Simulation summary

We ran DFT-r2SCAN on MnPdF6 (R-3) and found that its density is 4.70 g/cm³, its energy above competing phases is -55 meV/atom and its cohesive energy is 3.79 eV/atom.

When LiNbBr$_{6}$ (R$\bar{3}$, no. 148) is calculated with r²SCAN+D4, the density is 4.31 g/cm³.

When defect chalcopyrite CdIn2Te4 (I-4) is calculated with rev-vdW-DF2, the density is 5.69 g/cm³. In experiments on it, the density is 5.88 g/cm³ (tetragonal).

When CsAgH$_{2}$ (C2/c, no. 15) is calculated with DFT-r2SCAN, the density is 4.50 g/cm³, the energy above competing phases is 4 meV/atom and the cohesive energy is 2.18 eV/atom.